Compound  Symmetry  Functional  Remark  ΔE<sub>f</sub> [eV atom⁻¹]  lab value
Ni<sub>2</sub>PtPdTe<sub>8</sub>  C2/m  HSE06+D3(BJ)  -  -0.40  -
Bi<sub>2</sub>S<sub>2</sub>Se  Immm  DFT (LDA)  -  -0.36  -
GaLaSi  C2/m  vdW-DF-cx  doubtful: it includes the strain energy of another functional's geometry  -0.64  -
GaNbTiC  P-6m2  MS2  -  -0.74  -
ordered TiS<sub>0.5</sub>Se<sub>1.25</sub>Te<sub>0.25</sub>  P3m1  PET-OMAD-S (machine-learned potential)  doubtful: it includes the strain energy of another functional's geometry  -1.14  -
Nb<sub>2</sub>TaN<sub>3</sub>  P6<sub>3</sub>mc  hybrid DFT (HSE06)  doubtful: it includes the strain energy of another functional's geometry  -0.80  -
ordered Ga<sub>0.2</sub>Al<sub>0.8</sub>As<sub>0.2</sub>Sb<sub>0.8</sub>  R3m  DFT-PBEsol  -  -0.14  -
SnGeSe4  C2/m  r²SCAN+D3(BJ)  -  -0.29  -
MoLi<sub>3</sub>S<sub>3</sub>F<sub>3</sub>  R3  DFT (r2SCAN)  -  -1.87  -
BaRh2As  R-3m  MACE-MPA-0 (machine-learned potential)  -  -0.54  -
TiO2  Pmmn  DFT-PBEsol  doubtful  -3.08  TiO2 (phase not stated): formation enthalpy -218 kcal/mol (298 K)
IrCrTe  Cmcm  r²SCAN+rVV10  -  -0.17  -